trigonal Sc6O5N (space group P-3m1, trigonal)
functional: DFT-r2SCAN
magnetic moment per atom: 0.00 μB per atom

rhombohedral NiPtS2Cl2 (space group R-3m, rhombohedral)
functional: r2SCAN+rVV10
remark: the magnetic order is undecided
magnetic moment per atom: 0.33 μB per atom

tetragonal Be2GeO4 (space group I-4, tetragonal)
functional: DFT-r2SCAN
magnetic moment per atom: 0.00 μB per atom

In3GaSb4 (space group I-42m)
functional: HSE06+D3
magnetic moment per atom: 0.00 μB per atom

monoclinic Zn3Si2P4Te (space group C2, monoclinic)
functional: r2SCANh
magnetic moment per atom: 0.00 μB per atom

tetragonal Ca-Be-Zn compound CaBe2Zn9 (space group I4_1/amd, tetragonal)
functional: DFT-r2SCAN
magnetic moment per atom: 0.00 μB per atom

rhombohedral Ti3B2C2 (space group R-3m, rhombohedral)
functional: DFT-r2SCAN
magnetic moment per atom: 0.00 μB per atom

tetragonal LaCrO4 (lanthanum chromate(V)) (space group I4_1/amd, tetragonal)
functional: r2SCAN+U
magnetic moment per atom: 0.00 μB per atom

rhombohedral MgPo (magnesium polonide) (space group R-3m, rhombohedral)
functional: r2SCAN+rVV10
magnetic moment per atom: 0.00 μB per atom

rhombohedral Hf-Ta-Mo-Re compound Hf3Ta4Mo4Re (space group R3m, rhombohedral)
functional: DFT-r2SCAN
magnetic moment per atom: 0.00 μB per atom

cubic Mg4B6O12S (space group I-43m, cubic)
functional: DFT-r2SCAN
magnetic moment per atom: 0.00 μB per atom

cubic magnesium scandium oxide (Mg3ScO4) (space group Pm-3m, cubic)
functional: DFT-r2SCAN
magnetic moment per atom: 0.00 μB per atom

monoclinic palladium tungsten oxide (Pd2WO4) (space group C2/c, monoclinic)
functional: DFT-r2SCAN
magnetic moment per atom: 0.00 μB per atom

monoclinic Tl2Pt3Sb2O12 (space group C2/m, monoclinic)
functional: r2SCAN+rVV10
magnetic moment per atom: 0.00 μB per atom

orthorhombic rubidium hafnium tantalum oxide (RbHf2TaO7) (space group Pnma, orthorhombic)
functional: r2SCANh
magnetic moment per atom: 0.00 μB per atom

hexagonal Hf2BeGeTe (space group P-6m2, hexagonal)
functional: r2SCAN+rVV10
magnetic moment per atom: 0.00 μB per atom

tetragonal copper cobalt indium sulfide (Cu11CoIn4S16) (space group P-4m2, tetragonal)
functional: r2SCAN+rVV10
remark: the magnetic order is undecided
magnetic moment per atom: 0.07 μB per atom

monoclinic GeAs2Te4 (space group Cm, monoclinic)
functional: r2SCAN+rVV10
magnetic moment per atom: 0.00 μB per atom

tetragonal copper titanium oxide (Cu2TiO4) (space group I4_1/a, tetragonal)
functional: r2SCAN+U
remark: the magnetic order is undecided
magnetic moment per atom: 0.29 μB per atom

Hg2Mo2O7 (space group P-1)
functional: DFT-r2SCAN
magnetic moment per atom: 0.00 μB per atom

hexagonal ThAsH (space group P-6m2, hexagonal)
functional: DFT-r2SCAN
magnetic moment per atom: 0.00 μB per atom

Y4CoSc3W4O24 (space group Cc)
functional: r2SCAN+rVV10
magnetic moment per atom: 0.00 μB per atom

monoclinic Bi2Ti2O7 (bismuth pyrotitanate) (space group P2_1, monoclinic)
functional: r2SCANh
magnetic moment per atom: 0.00 μB per atom

triclinic PbThMo10Re2Se4S12 (space group P-1, triclinic)
functional: DFT-r2SCAN
magnetic moment per atom: 0.00 μB per atom

hexagonal B2OS2 (space group P6_3/mmc, hexagonal)
functional: rev-vdW-DF2
magnetic moment per atom: 0.00 μB per atom

cubic Si16C15N (space group I-43m, cubic)
functional: DFT-r2SCAN
magnetic moment per atom: 0.00 μB per atom

hexagonal sodium beryllium phosphide (NaBeP) (space group P-6m2, hexagonal)
functional: r2SCAN+rVV10
magnetic moment per atom: 0.00 μB per atom

orthorhombic gold silicide (Au8Si3) (space group Ibam, orthorhombic)
functional: DFT-r2SCAN
magnetic moment per atom: 0.00 μB per atom

C6H8BN3 (space group Cc)
functional: r2SCAN+D4
magnetic moment per atom: 0.00 μB per atom

La7Te8 (space group P4332)
functional: r2SCAN+rVV10
magnetic moment per atom: 0.00 μB per atom

monoclinic TlBiNiMnO6 (space group Pc, monoclinic)
functional: r2SCAN+U
magnetic moment per atom: 0.50 μB per atom

TlAuS2 (space group I-42d)
functional: optB86b-vdW
magnetic moment per atom: 0.00 μB per atom